With HSE06 hybrid DFT, we obtain for In5AlSb4As2 (P3m1) an energy of formation of -0.2 eV per atom.
Calculations on intermetallic Zr2TiPd3Zn6 (Imm2) with r2SCAN+D3(BJ) yield an energy of formation of -0.5 eV per atom.
Calculations on Si3CO8 (C2) with TM yield an energy of formation of -2.3 eV per atom.
Calculations on scandium sulfide (Sc2S) (P-3m1) with RPA@r2SCAN yield an energy of formation of -1.4 eV per atom.
Calculations on intermetallic Au2AgCuIn2 (C2) with MACE-MPA-0 (machine-learned potential) yield an energy of formation of -0.1 eV per atom.
Calculations on calcium nickel manganese germanide (CaNiMnGe2) (I-4m2) with DFT-LDA (remark: doubtful) yield an energy of formation of -0.5 eV per atom.
With RPA@r2SCAN, we obtain for AuPd (P-6m2) (remark: doubtful: it includes the strain energy of another functional's geometry) an energy of formation of 0.0 eV per atom.
With LAK, we obtain for beryllium lead sulfide (BePb2S3) (Immm) (remark: doubtful: it includes the strain energy of another functional's geometry) an energy of formation of -0.5 eV per atom.